Compound	Space group	Method	Remark	Enthalpy of formation [eV atom⁻¹]
C<sub>54</sub>H<sub>58</sub>Sn<sub>2</sub>	P-1, No. 2	LDA	doubtful: it includes the strain energy of another functional's geometry	-0.03
CsCuF6	R-3	HSE06	-	-1.36